First-principles data

[PET-MAD-S 1.6 (machine-learned potential)] Pt7Pd [Fm-3m], (001)-plane biaxial strain: +1.5%: E_strain = 1.876 meV per atom, avg. in-plane stress (+ = tension) = 1.248 GPa